Simulation summary

Compound & Space group & System & Functional & Remark & Zr 3d binding energy shift relative to defect-free bulk in the initial-state approximation (single atom 4.9 Å from the defect centre) [eV] \\
\hline
HfZrO$_4$ & Pc & aluminum-lanthanum pair (Al$_{\mathrm{Hf}}$–La$_{\mathrm{Hf}}$), polar orthorhombic phase, alternating Hf/Zr (001) layers, charge state -2 & r²SCAN & such values missed their lab check, which had only other elements & -0.54 \\